Simulation summary

According to r2SCAN, Ag5PdSc6 [No. 65] has a R at λ = 450 nm of 34 %, a R at λ = 550 nm of 32 %, a R at λ = 633 nm of 47 % and a R at λ = 650 nm of 50 %. According to r2SCAN+rVV10, Ba2SbS3 [No. 71] has a 5p-projected electron count per Ba site in the occupied bands of 6.0, an occupied Ba 5p band center relative to the Fermi level of -13.08 eV, a 5s-projected electron count per Sb site in the occupied bands of 1.9, an occupied Sb 5s band center relative to the Fermi level of -8.44 eV, a 5p-projected electron count per Sb site in the occupied bands of 2.8 and a 3p-projected electron count per S site in the occupied bands of 5.1. According to r2SCAN, InHf6N [No. 148] has an elastic constant C11 of 212 GPa, an elastic constant C12 of 88.1 GPa, an elastic constant C13 of 84.3 GPa, an elastic constant C33 of 245 GPa, an elastic constant C44 of 59.9 GPa and an elastic constant C14 of 9.6 GPa. At the r2SCAN+rVV10 level, C9H13NOS2 [P21/m] shows a closest C–H contact distance of 1.09 Å, a closest C–O contact distance of 1.21 Å, a closest C–N contact distance of 1.37 Å and a closest C–S contact distance of 1.65 Å. At the HSE06 level, HoCaNaBr6 [No. 163] (remark: 4f levels left out) shows a calculated direct band gap of 5.50 eV. At the r2SCAN+rVV10 level, YbCs2Cl4 [No. 139] shows a m_n* parallel to the (001) plane of 0.42 mₑ and an effective mass of electrons along the crystallographic c axis of 0.47 mₑ. According to r2SCAN, Sr2IrPd3Sn4 [P-4m2] has an abs. cross section per particle volume (small sphere in water, 400–700 nm) of 33 μm²/μm³ and an abs. cross section per particle volume (small sphere in water, 700–1350 nm) of 4.6 μm²/μm³. According to r2SCAN + spin-orbit coupling, ordered CaBr1.5Cl0.5 [No. 12] has a valence-band spin splitting Δ_v of 0.00 meV, an α (VB spin splitting) of 0.00 eV Å, a magnitude of the conduction-band spin splitting of 0.00 meV and a CB spin-splitting coefficient α of 0.00 eV Å.